DFT results

CrIr₅ (010) in Cmmm, d_slab = 11.4 Å; PBEsol+DMFT; largest local d moment surviving at long times in the paramagnet: 0.716 μB; max. d-shell μ_inst: 2.121 μB; quasiparticle mass renormalization: 1.243
Ta₅V₂C₇ in R-3m, N on the C site (site 3 of 4), with 14.3% nitrogen; PBEsol+DMFT; largest local d moment surviving at long times in the paramagnet: 0.441 μB; max. d-shell μ_inst: 1.854 μB
Hf₂NiAl₃ in R-3m; PBEsol+DMFT; largest local d moment surviving at long times in the paramagnet: 0.081 μB; max. d-shell μ_inst: 1.020 μB
TiTaAl in P63/mmc, (10-10) surface, 3.9 Å film; PBEsol+DMFT; largest local d moment surviving at long times in the paramagnet: 0.276 μB; max. d-shell μ_inst: 1.668 μB; quasiparticle mass renormalization: 1.155
Fe2Co3Pt in P-3m1, neutral Co vacancy (14-fold site), 36-atom cell; PBEsol+DMFT; largest local d moment surviving at long times in the paramagnet: 2.608 μB; max. d-shell μ_inst: 2.821 μB
antiperovskite Ni₃InN; PBEsol+DMFT; largest local d moment surviving at long times in the paramagnet: 0.053 μB; max. d-shell μ_inst: 1.016 μB
CaMnSb2 in P4/nmm; PBEsol+DMFT (remark: not the ground state); largest local d moment surviving at long times in the paramagnet: 3.824 μB; max. d-shell μ_inst: 3.914 μB
MnSb₂ in Pa-3; PBEsol+DMFT; largest local d moment surviving at long times in the paramagnet: 3.156 μB; max. d-shell μ_inst: 3.355 μB